Compound  Space group  Theory  Remark  Highest-frequency Γ mode without LO–TO splitting [1/cm]
cesium gold sulfide Cs₄Au₆S₅  P31m  r2SCAN+rVV10  without LO-TO splitting  354
Cu₂ZnSiS₄  Pmn2₁  DFT-r2SCAN  without LO-TO splitting  516
Ni₂MnTi₃(PO₄)₆  R3  r2SCAN+U  without LO-TO splitting  1254
barium indium oxide BaIn₂O₄  Pnma  DFT-r2SCAN  without LO-TO splitting  554